r2SCAN predicts that LiAuAl2 (Fm-3m, cubic) has a shear modulus of 30 GPa and a Young's modulus of 81 GPa.